Simulation summary

| formula | symmetry | system | method | calculated smallest direct gap [eV] |
|---|---|---|---|---|
| monoclinic Bi₄In₂Ba₃ | C2/m, No. 12 | (010) face, 7.4 Å film | HSE06 | 0.548 |